| compound | symmetry | case | functional | result | measured |
|---|---|---|---|---|---|
| Ti$_{5}$FeOs$_{2}$O | #123 | compare: mixture | BEEF-vdW against the same mixture relaxed again | BEEF-vdW energy relative to the mixture of competing phases 26 meV atom⁻¹ | - |
| Cs3NiO3 | P-1 | - | r²SCAN+U | mass density 4.95 g/cm^3 | - |
| NaIn2S3 | Immm | - | r²SCAN+rVV10 | mass density 4.64 g/cm^3; E$_{hull}$ (compound itself excluded from the hull) 66 meV atom⁻¹; cohesive energy per atom 3.53 eV atom⁻¹; DOS at the Fermi level 0.17 per eV per atom | - |
| MgSiN$_{2}$ | #92 | (100)-oriented surface | r²SCAN+rVV10 | ionization energy 5.1 eV | - |
| Co$_{7}$Ni$_{8}$Ga | #65 | (210)-oriented surface | r2SCAN | specific surface energy 2.2 J m-2 | - |
| open-framework Si (Si24) | - | - | r2SCAN | shear modulus 60 GPa; E-modulus 147 GPa | Si (Fd-3m): shear modulus 68.9 GPa; Si (phase not stated): Young's modulus 160 GPa (polycrystal, microscale structure) |
| Cu2CdSiTe2Se2 | Fmm2 | - | r²SCAN+rVV10 | lattice thermal conductivity along the most conductive direction at 300 K (BTE, r2SCAN) 3.44 W/m-K | - |
| Ti$_{3}$C$_{2}$Se | #194 | - | r2SCAN | shear modulus 143 GPa; E-modulus 344 GPa | - |